| Crystal | Case | Method | Remark | Stable charge with the Fermi level at the VBM of orthorhombic Hf0.5Zr0.5O2 [e] | Stable charge with the Fermi level at the CBM of orthorhombic Hf0.5Zr0.5O2 [e] |
|---|---|---|---|---|---|
| oxygen at an interstitial site near the junction of orthorhombic-phase Hf₀.₅Zr₀.₅O₂(100) and amorphous Al₂O₃ | 0.6 Å into the orthorhombic Hf0.5Zr0.5O2 from interface 1, bonded to 1 Al + 1 Hf + 1 O + 1 Zr at charge +2, bonded to 1 Al + 1 Hf + 1 Zr at charge -2 | HSE06 | one site in one model; shallow levels aren't counted; the defect moves or rebonds away from this site | 2 | -2 |